Computed values

Crystal & Space group & Method & Result \\
\hline
TiTaPd & P4/nmm & r2SCAN meta-GGA & average QTAIM charge of Ta 0.49 e; average QTAIM charge of Pd -1.12 e \\
Ba$_5$Ti$_4$TaO$_{15}$ & Cmmm & r²SCAN+U & magnetic moment per atom 0.04 Bohr magnetons per atom \\
Pb$_2$Te$_3$ & C2/c & GW (G0W0 from r²SCAN) & calculated smallest valence-to-conduction band separation at the same k-point 0.91 eV; quasiparticle weight at the valence band maximum 0.76; Z factor at the conduction band edge 0.77; calculated electronic band gap E$_g$ with SOC included 0.57 eV; calculated minimum direct band gap with spin-orbit coupling 0.61 eV \\
MnScF$_7$ & P2$_1$ & r²SCAN+U & number of 3d electrons per manganese atom in filled states 4.5; Mn 3d-band center vs. VBM (occupied states) -3.84 eV; number of 3d electrons per scandium atom in filled states 0.9; Sc 3d-band center vs. VBM (occupied states) -3.23 eV; number of 2p electrons per fluorine atom in filled states 5.5; F 2p-band center vs. VBM (occupied states) -2.30 eV \\
LiSrYS$_3$ & C2/m & r²SCAN shifted to the HSE06 gap & lowest photon energy with direct absorption coefficient α$_{dir}$ ≥ 1 μm⁻¹ 3.20 eV; calculated absorption edge offset above E$_g$ 0.60 eV; lowest photon energy with direct absorption coefficient α$_{dir}$ ≥ 10 μm⁻¹ 3.88 eV; linear absorption coefficient (direct transitions, 589 nm) 0.00 per μm; ideal PCE at 0.5 μm absorber thickness (direct transitions only) 2.7 % \\
TaMn$_3$Ni$_{12}$ & P4/mmm & r2SCAN meta-GGA & magnitude of the spin contribution to the manganese magnetic moment in the presence of SOC 3.61 μ_B; total spin moment M$_{spin}$ with spin–orbit coupling (SOC) 16.40 μB per formula unit \\
ordered ZrFeIrGa$_{0.5}$Al$_{0.5}$ & P$\bar{4}$m2 & r2SCAN meta-GGA & resistivity–mean free path product along the worst axis 28.6 ×10⁻¹⁶ Ω m² \\
Sc3Ni2Sn4 & C2/m & r2SCAN meta-GGA & density of electronic states at ε$_F$ 0.51 per eV per atom \\
Rb$_4$Ce$_3$PuS$_8$ & R$\bar{3}$m & r²SCAN+rVV10 & separation of the two highest valence bands in the VBM spin channel 0.00 eV; energy distance to the opposite-spin VBM 2.11 eV \\
La$_5$Cu$_5$O$_{13}$ & P4/m & HSE06 hybrid DFT & m$_e$* (lightest direction) 1.0 m_e; largest principal electron effective mass 1.3 m_e; electron DOS effective mass 1.0 m_e; conduction band effective density of states N$_c$ at 300 K 2.6e+19 cm^-3; m$_h$* 1.4 m_e; m$_h$* in the lightest direction 0.88 m_e \\
C$_{20}$H$_{14}$SSe & P$\bar{1}$ & r²SCAN+rVV10 & closest C–H contact distance 1.08 Å; closest H–S contact distance 1.35 Å; nearest-neighbour C–C distance 1.38 Å; closest C–Se contact distance 1.99 Å \\
PrPd2Al & Pnma, #62 & r2SCAN meta-GGA & absolute value of eQV_zz/h at the aluminum nucleus 7.11 MHz; max. NQR freq. (Al) 2.13 MHz \\
Li$_4$PtRhO$_6$ & C2 & r2SCAN meta-GGA & magnetic moment per atom 0.00 Bohr magnetons per atom \\
La6Pd5Pt & Immm & r2SCAN meta-GGA & CIE 1976 lightness 77; CIE a* -7; b* 4; CIELAB chroma 8 \\
Sr$_2$RhSi & R3m & r²SCAN+rVV10 & Drude plasma frequency 4.27 eV; rms electron group velocity at E$_F$ 5.57 ×10⁵ m/s; ρ$_0$ × λ 16.1 ×10⁻¹⁶ Ω m²; lowest free-carrier plasma energy 1.92 eV; maximum plasma energy ħω_p 5.05 eV; ρ$_{0λ}$ along the best axis 11.9 ×10⁻¹⁶ Ω m² \\
Mn$_2$Rh$_3$Ge & Cmmm & r2SCAN meta-GGA & volume 13.9 A^3/atom \\